Calculated properties

Crystal; Space group; Case; Theory; Remark; Pairing energy (neutral defects, positive = bound) [eV]
monoclinic HfO2; P21/c; Sr on Hf's site next to interstitial Li; HSE; the host may rearrange around Sr_Hf(0); 4.54